HSE gives B on Si's site in HfSiO4 in I41/amd (charge 0, spin 1/2, about Cs symmetry, nucleus: Hf with 8 O at 2.12 to 2.31 Å, 4.42 Å from the atom with the most spin) (remark: the isotropic part lacks core polarization) an isotropic ¹⁷⁷Hf hyperfine coupling a of -1.94 MHz and an axial ¹⁷⁷Hf hyperfine coupling b (A∥ = a + 2b) of -0.06 MHz.